First-principles data

TM predicts that CsCl-type RhMn has a magnetic moment of 2.04 μB per atom. BEEF-vdW predicts that CaCoS2O8 (space group C2/m) (+0.5% uniaxial strain along [100]) has a magnetic moment of 0.25 μB per atom. GGA-PBEsol gives Cd3MnS3Se (space group Amm2) (+2% biaxial (001) strain at constant perpendicular cell length) a magnetic moment of 0.62 μB per atom. optPBE-vdW predicts that MnInF6 (space group R-3m) has a magnetic moment of 0.29 μB per atom. HSE gives NbCo3NiAg (space group R3m) a magnetic moment of 0.82 μB per atom. GGA-PBEsol predicts that MnIr2Al3 (space group P4/mmm) (-3.6% biaxial (110) strain at constant perpendicular cell length) has a magnetic moment of 0.24 μB per atom. SCAN+rVV10 predicts that Fe3Ge (space group Pm-3m) (uniaxial strain ∥ [001]: +2%) has a magnetic moment of 1.93 μB per atom. As measured, unstrained Fe3Ge (cubic, Pm-3m) has a saturation moment per atom of 1.65 μB. HSE predicts that Ba2LaRuO6 (space group R-3) (uniaxial strain ∥ [1-100]: +1.6%) has a magnetic moment of 0.30 μB per atom.